First-principles data

- indium aluminum oxide (InAlO2) in #166: DFT-r2SCAN theoretical density 6.251 g/cc, mean nearest-neighbor separation 2.143 angstrom, lattice constant a 2.886 angstrom, length of lattice vector c 19.20 angstrom, average distance from the In site to its 12 nearest neighbors 2.833 angstrom
- intermetallic TaMo3 in #65: DFT-r2SCAN theoretical density 12.01 g/cc, mean nearest-neighbor separation 2.723 angstrom, lattice constant a 3.184 angstrom, lattice constant b 4.541 angstrom, length of lattice vector c 8.969 angstrom, average distance from the Ta site to its 8 nearest neighbors 2.783 angstrom
- cesium silver yttrium fluoride (Cs2AgYF6) in #225: DFT (LDA) theoretical density 5.300 g/cc, mean nearest-neighbor separation 2.363 angstrom, lattice constant a 8.973 angstrom, average distance from the Ag site to its 6 nearest neighbors 2.354 angstrom
- magnesium tantalum indium carbide (MgTaInC) in #187: DFT-r2SCAN theoretical density 8.397 g/cc, mean nearest-neighbor separation 2.410 angstrom, lattice constant a 3.225 angstrom, length of lattice vector c 14.58 angstrom, average distance from the Ta site to its 3 nearest neighbors 2.132 angstrom
- copper indium gallium sulfide (Cu2InGaS4) in #82: DFT-PBEsol theoretical density 4.679 g/cc, mean nearest-neighbor separation 2.304 angstrom, lattice constant a 5.379 angstrom, length of lattice vector c 10.79 angstrom, average distance from the In site to its 4 nearest neighbors 2.475 angstrom
- In2AlAsSb2 in #8: DFT-PBEsol theoretical density 5.220 g/cc, mean nearest-neighbor separation 2.595 angstrom, lattice constant a 14.60 angstrom, lattice constant b 4.426 angstrom, length of lattice vector c 6.250 angstrom, lattice parameter β (conventional cell) 115.1 deg
- CdZnTe2 in P3m1: DFT-r2SCAN theoretical density 5.647 g/cc, mean nearest-neighbor separation 2.713 angstrom, lattice constant a 4.464 angstrom, length of lattice vector c 14.76 angstrom, average distance from the Te site to its 4 nearest neighbors 2.747 angstrom
- cesium hafnium cadmium bromide (Cs2HfCdBr6) in #164: DFT-PBEsol theoretical density 5.180 g/cc, mean nearest-neighbor separation 2.933 angstrom, lattice constant a 7.948 angstrom, length of lattice vector c 6.072 angstrom, average distance from the Cd site to its 8 nearest neighbors 2.999 angstrom